[SevenNet-0 (machine-learned potential)] rhombohedral Pb2 Se4 Te1 Zn3 in R3m, rhombohedral: volume = 29.7 Å^3/atom
[HISS] cubic In1 Ni4 Sc1 in F-43m, cubic: calculated energy gap = 0.00 eV
[rMS-RPBEl] tetragonal Al1 As1 P1 Tl1 in P-4m2, tetragonal: volume = 25.4 Å^3/atom
[SevenNet-0+D3(BJ) (machine-learned potential)] trigonal Bi2 In2 Se5 in P-3m1, trigonal, (0001) biaxial strain, ε = -3%: lowest ω_opt(Γ) (< 0 if imaginary) = 21.17 cm⁻¹